Simulation summary

A neutral vacancy on the Ba sublattice (VBa) in BaAg5In (Pnma) (barium chemical potential at its upper limit) was studied in r2SCAN, where its E_form equals 2.67 eV. Within HSE06, F on Se's site in AgZnInSe3 (Cm) (site 2a at 0.5 0 0.27) is found to have a (+/0) charge transition level above the VBM of 0.94 eV and a (+/0) charge transition level below the CBM of 0.01 eV. Mo3SeBr7 (P3m1) was studied in HSE06, where its calculated monolayer energy gap equals 2.32 eV. Mg incorporated on the Lu sublattice (MgLu) in Lu3Ga5O12 garnet was studied in r2SCAN with HSE06 band edges (remark: further charges may be stable), where its ZPL energy for electron capture by the 0 charge state equals 3.96 eV, its lattice relaxation energy for electron capture by the 0 charge state equals 1.30 eV, its mean phonon energy ħω for electron capture at q = 0 equals 51 meV, its lower bound to the Huang-Rhys S factor for electron capture at a centre in charge state 0 equals 25.7, its classical electron capture barrier ΔE_b (initial charge 0) equals 1.37 eV and its vertical emission energy for radiative electron capture by the 0 state equals 2.66 eV.